Simulation summary

tetragonal Fe₂CoNiAl₄ (P4/mmm) / WC (remark: doubtful: it includes the strain energy of another functional's geometry) / energy of mixing from FeNiAl2 and FeCoAl2 in the Fm-3m structure: -17.79 meV/atom